Within r2SCAN+rVV10, the reaction Ge2H6(g) → Ge2H5* + H* (dissociative adsorption) at the two atoms of the upper terrace's last dimer (bare Si and bare Si) on clean Si(001)-(2×1) terraces separated by rebonded SB steps (A = 4.73 nm² per surface cell) (remark: not checked against measurements; the steps were kept buckled, though a level form with spins is lower in some methods) is found to have an adsorption energy before reaction (negative if bound) of -0.74 eV and a reaction energy (from the separated reactants to the product) of -2.44 eV.